| Formula | Space group | Method | Result |
|---|---|---|---|
| Pt$_{3}$NiCo$_{4}$ | Immm | r2SCAN + spin-orbit coupling | magnetic anisotropy constant K 0.32 MJ/m³; E$_{MAE}$ 0.040 meV per magnetic atom; μ₀H_K 0.71 T; magnetic hardness parameter 0.56; BH_max limit 249 kJ/m³ |
| MnNb4S8 | P63/mmc | r2SCAN + spin-orbit coupling | magnetic anisotropy constant K -0.39 MJ/m³; E$_{MAE}$ -0.59 meV per magnetic atom |
| RbNa2PbF8 | P2/m | r2SCAN + spin-orbit coupling | magnetic anisotropy constant K 0.0010 MJ/m³; E$_{MAE}$ 0.0006 meV per magnetic atom |
| Pd$_{14}$FeTi | P4/mmm | r2SCAN + spin-orbit coupling | magnetic anisotropy constant K -0.15 MJ/m³; E$_{MAE}$ -0.22 meV per magnetic atom |
| CrMnFeGa | I-4m2 | r2SCAN + spin-orbit coupling | magnetic anisotropy constant K 1.52 MJ/m³; E$_{MAE}$ 0.17 meV per magnetic atom; μ₀H_K 7.9 T; magnetic hardness parameter 2.86; BH_max limit 46 kJ/m³ |
| Fe$_{5}$TaTi$_{4}$ | P4/mmm | r2SCAN + spin-orbit coupling | magnetic anisotropy constant K 0.13 MJ/m³; E$_{MAE}$ 0.051 meV per magnetic atom |
| Pd$_{5}$Co$_{3}$ | P4/mmm | r2SCAN + spin-orbit coupling | magnetic anisotropy constant K 1.42 MJ/m³; E$_{MAE}$ 0.32 meV per magnetic atom; μ₀H_K 4.3 T; magnetic hardness parameter 1.60; BH_max limit 138 kJ/m³ |
| HfCrTlSe$_{4}$ | P2/m | r2SCAN + spin-orbit coupling | magnetic anisotropy constant K 0.0011 MJ/m³; E$_{MAE}$ 0.0013 meV per magnetic atom |
| Mn$_{2}$ScYSi$_{2}$C | Cm | r2SCAN + spin-orbit coupling | magnetic anisotropy constant K 0.15 MJ/m³; E$_{MAE}$ 0.052 meV per magnetic atom |
| HfMnF$_{6}$ | C2/m | r2SCAN + spin-orbit coupling | magnetic anisotropy constant K 0.015 MJ/m³; E$_{MAE}$ 0.0099 meV per magnetic atom |
| Al$_{4}$RhCo$_{3}$ | P4/mmm | r2SCAN + spin-orbit coupling | magnetic anisotropy constant K -0.067 MJ/m³; E$_{MAE}$ -0.013 meV per magnetic atom |
| PdCrP | P-62m | r2SCAN + spin-orbit coupling | magnetic anisotropy constant K 0.098 MJ/m³; E$_{MAE}$ 0.026 meV per magnetic atom; μ₀H_K 0.28 T; magnetic hardness parameter 0.40; BH_max limit 132 kJ/m³ |
| CrMo$_{3}$B$_{4}$ | Amm2 | r2SCAN + spin-orbit coupling | magnetic anisotropy constant K 0.031 MJ/m³; E$_{MAE}$ 0.016 meV per magnetic atom |
| Pt$_{4}$Co | I4/mmm | r2SCAN + spin-orbit coupling | magnetic anisotropy constant K -0.25 MJ/m³; E$_{MAE}$ -0.11 meV per magnetic atom |
| Co$_{3}$Nb | R-3m | r2SCAN + spin-orbit coupling | magnetic anisotropy constant K 0.079 MJ/m³; E$_{MAE}$ 0.0078 meV per magnetic atom; μ₀H_K 0.44 T; magnetic hardness parameter 0.70; BH_max limit 41 kJ/m³ |
| GdCd$_{4}$O$_{10}$B$_{3}$ | Cm | r2SCAN + spin-orbit coupling | magnetic anisotropy constant K 0.096 MJ/m³; E$_{MAE}$ 0.13 meV per magnetic atom |
| IrCoCr$_{2}$ | I4/mmm | r2SCAN + spin-orbit coupling | magnetic anisotropy constant K 2.22 MJ/m³; E$_{MAE}$ 0.24 meV per magnetic atom |
| Fe$_{2}$NbSc | P4/mmm | r2SCAN + spin-orbit coupling | magnetic anisotropy constant K 0.41 MJ/m³; E$_{MAE}$ 0.075 meV per magnetic atom |
| V$_{3}$GeCN | P-3m1 | r2SCAN + spin-orbit coupling | magnetic anisotropy constant K 0.066 MJ/m³; E$_{MAE}$ 0.011 meV per magnetic atom |
| HfNi9Ga2 | P4/mmm | r2SCAN + spin-orbit coupling | magnetic anisotropy constant K -0.10 MJ/m³; E$_{MAE}$ -0.023 meV per magnetic atom |
| Al$_{2}$Cr$_{3}$V | P4mm | r2SCAN + spin-orbit coupling | magnetic anisotropy constant K 0.11 MJ/m³; E$_{MAE}$ 0.014 meV per magnetic atom |
| CrCu$_{3}$S$_{4}$ | I-42m | r2SCAN + spin-orbit coupling | magnetic anisotropy constant K 0.045 MJ/m³; E$_{MAE}$ 0.039 meV per magnetic atom |
| barium monoferrite (BaFe$_{2}$O$_{4}$) | P6$_{3}$22 | r2SCAN + spin-orbit coupling | magnetic anisotropy constant K 0.14 MJ/m³; E$_{MAE}$ 0.049 meV per magnetic atom |
| CrVB$_{4}$ | Immm | r2SCAN + spin-orbit coupling | magnetic anisotropy constant K 0.0051 MJ/m³; E$_{MAE}$ 0.0007 meV per magnetic atom |